Cs5AuO2Te (P4/mmm) (+1.5% uniaxial strain along [001]) was studied in r²SCAN, where its median energy of the optical transitions equals 6.066 eV, its energy relative to the unstrained cell equals 0.846 meV/atom and its uniaxial stress, positive in tension equals 0.469 GPa.
Within rev-vdW-DF2, CFN (I4mm) (at 2 GPa) is found to have a median energy of the optical transitions of 8.759 eV.
CdZrSi2O7 (C2) was studied in v2-sregTM, where its median energy of the optical transitions equals 10.02 eV.
Within DSH, Na2TeF6 (P-31m) (P-31m order with 33% unlike pairs) (remark: doubtful: the k-mesh, or the interpolation on it, may be too coarse) is found to have a median energy of the optical transitions of 10.17 eV.
Sr4CaSnS6 (C2/m) was studied in GGA-PBEsol, where its median energy of the optical transitions equals 4.983 eV.
Within r2SCAN+rVV10, CdI3 (C2) (+2.4% biaxial strain in the (100) plane, other dimensions held) is found to have a median energy of the optical transitions of 5.336 eV.
Within rev-vdW-DF2, AuCuBi2O2S2 (P-4m2) (on the lattice of AgCuBi2O2S2) is found to have a median energy of the optical transitions of 3.621 eV.
cubic double perovskite barium magnesium tungstate was studied in HSE, where its median energy of the optical transitions equals 10.26 eV.
NaYSSe (R3m) (+3% shear strain between [0001] and [1-100]) was studied in r²SCAN, where its median energy of the optical transitions equals 6.249 eV, its energy relative to the unstrained cell equals 1.788 meV/atom and its shear stress equals 0.820 GPa.
Within LAK, KSc2NbO6 (R3) is found to have a median energy of the optical transitions of 8.202 eV.
Cs5AuO2Se (P4/mmm) (on the lattice of Cs5AuO2Te) was studied in r²SCAN, where its median energy of the optical transitions equals 6.247 eV.
Within r²SCAN, ordered Sr0.5Ca0.5ZnCl4 (I-4) is found to have a median energy of the optical transitions of 9.925 eV.
Within GGA-PBEsol, Sr8SnPbO12 (R-3) is found to have a median energy of the optical transitions of 7.907 eV.
ordered Hf0.5Ti0.5GeO4 (I-4) (-0.8% biaxial strain in the (001) plane) was studied in r²SCAN, where its median energy of the optical transitions equals 8.098 eV, its energy relative to the unstrained cell equals 2.224 meV/atom and its mean in-plane stress, positive in tension equals -4.214 GPa.
Within mBJ, indium monosulfide (Pnnm) is found to have a median energy of the optical transitions of 5.092 eV.
Within r²SCAN, InSO3H (P-1) (on the lattice of InSeO3H) is found to have a median energy of the optical transitions of 7.886 eV.
Within LAK, Cs2KSbF6 (Fm-3m) is found to have a median energy of the optical transitions of 11.93 eV.
Within r²SCAN, Ba2CdSe2F2 (P-4m2) (+1.2% shear strain between [100] and [001]) is found to have a median energy of the optical transitions of 6.063 eV, an energy relative to the unstrained cell of 0.361 meV/atom and a shear stress of 0.375 GPa.
copper aluminum disulfide (P63/mmc) was studied in r²SCAN, where its median energy of the optical transitions equals 6.402 eV.
PbSrAsBr (R3m) (on the lattice of PbSrPBr) was studied in r2SCAN+rVV10, where its median energy of the optical transitions equals 4.345 eV.
Within mBJ, ordered AlP0.4As0.6 (I-4m2) is found to have a median energy of the optical transitions of 5.208 eV.
Within G0W0+BSE, Zn2BiSbO6 (R-3) is found to have a median energy of the optical transitions of 6.846 eV.
Within r²SCAN, BaAl2TiO6 (R-3) (on the lattice of BaAl2HfO6) is found to have a median energy of the optical transitions of 8.343 eV.
Mg4S2SeTe (P4/mmm) was studied in GGA-PBEsol, where its median energy of the optical transitions equals 5.432 eV.
RbScGaF7 (Amm2) was studied in GGA-PBEsol, where its median energy of the optical transitions equals 12.32 eV.
PbCd3S4 (Pm) was studied in HSE06+BSE, where its median energy of the optical transitions equals 4.760 eV.
Within GGA-PBEsol, beta-MoSi2 (P6222) (-0.5% uniaxial strain along [11-20]) is found to have a median energy of the optical transitions of 2.990 eV, an energy relative to the unstrained cell of 0.439 meV/atom and a uniaxial stress, positive in tension of -1.998 GPa.
Within M06-HF, ThRhAs (F-43m) is found to have a median energy of the optical transitions of 8.626 eV.
Within mBJ, SrAg2SnS3Se (P1) is found to have a median energy of the optical transitions of 5.924 eV.
In2GaAlN4 (Amm2) (-1% uniaxial strain along [100]) was studied in AK13, where its median energy of the optical transitions equals 7.254 eV.
ordered CsCaP0.5As0.5 (P4mm) was studied in HSE06+BSE, where its median energy of the optical transitions equals 4.208 eV.
Within EV93, β-magnesium orthosilicate (at 20 GPa) is found to have a median energy of the optical transitions of 13.95 eV.